Simulation summary

crystal; symmetry; case; method; result
CaMgSi; No. 62; +2.4% strain along the [001] axis, no transverse cell relaxation; PET-OMat-S+D3(BJ) (machine-learned potential); "energy relative to the unstrained cell 3.641 meV/atom; uniaxial stress, positive in tension 2.141 GPa"
InGa2As3; No. 44; +4.5% axial strain in the [001] direction; SevenNet-0 (machine-learned potential); "energy relative to the unstrained cell 8.065 meV/atom; uniaxial stress, positive in tension 2.370 GPa"
Cr4GaAlC2; P-6m2; +1% biaxial strain in the (0001) plane, other dimensions held; PET-MAD-S 1.6 (machine-learned potential); "energy relative to the unstrained cell 3.189 meV/atom; mean in-plane stress, positive in tension 4.472 GPa"
BaAl4; No. 139; biaxially strained by +3% in the (001) plane; PET-MAD-S 1.6 (machine-learned potential); "energy relative to the unstrained cell 11.73 meV/atom; mean in-plane stress, positive in tension 2.581 GPa"